| compound | symmetry | case | functional | calculated Eg^dir [eV] |
|---|---|---|---|---|
| BiN2F5 | Immm | +2.4% shear, axes [010] and [100] | rVV10 | 2.114 |